Simulation summary

ThCr2Si2-type LaPd₂As₂ (100) (12.7 Å film) was studied in RPBE, where its work function Φ equals 3.62 eV.

Within PBEsol, an indium atom occupying a zinc lattice site in Zn₃Al₂S₆ (#146) (1 in 9) (remark: doubtful: the moment doesn't fit the electron count, so bands are partly filled on this k-mesh) is found to have a total spin moment per cell of 0.875 μ_B and a largest local spin magnetic moment μ_spin of 0.229 μ_B.

FeB-type TiSi (001) (7.4 Å film) was studied in r²SCAN, where its DOS within ~0.2 eV of EF equals 0.940 states/eV per atom.

A nanosheet of Sn₂SiGeSe₆S₂ was studied in PBE, where its EA equals 5.55 eV.

A slab model of the (001) surface of TiSi₂ (about 9 Å thick, with Ta for the outermost Ti) was studied in PBE, where its mean nearest-neighbour distance equals 2.562 Å, its thickness between the outermost atoms equals 6.654 Å and its distance from a substituent to the closest unsubstituted atom of the slab equals 2.542 Å.

Co₂Cu (#164) was studied in PBEsol, where its lowest q = 0 optical phonon frequency ν_opt (minus sign if imaginary) equals 105.3 1/cm.

Within PBEsol, a slab model of the (112̄0) surface of CdGeN₂ (about 8 Å thick (on the ordered crystal's own axes), with Hg for the outermost Cd) is found to have a mean nearest-neighbour distance of 1.906 Å, a thickness between the outermost atoms of 7.345 Å and a distance from a substituent to the closest unsubstituted atom of the slab of 2.134 Å.

An indium atom occupying a molybdenum lattice site in TiMoSe₄ (#187) (1 in 4) was studied in GFN1-xTB (tight binding) (remark: doubtful: it relaxed to a cell whose proportions differ from the given one's by over 8%), where its DOS within ~0.4 eV of EF equals 0.973 states/eV per atom.

Within PBEsol, ScNbB4 (Pmmm) is found to have a DOS within ~0.4 eV of EF of 0.132 states/eV per atom.

Within PBEsol, an arsenic atom occupying a selenium lattice site (site 1 of 4) in a sheet of Sn₂GeS₂Se₄ (12.5% As) is found to have a calculated E_gap (HOMO-LUMO) of 0.000 eV.

Within MACE-MPA-0 (machine-learned potential), Sc₂TaNbO₈ (#3) is found to have a volume per atom of 12.0 Å³ per atom.

Within PBE+D3(BJ), Bi₂Sb₂SeS₃Te₂ (#6) (remark: doubtful) is found to have a hole effective mass (harmonic mean over directions) of 0.383 m_0.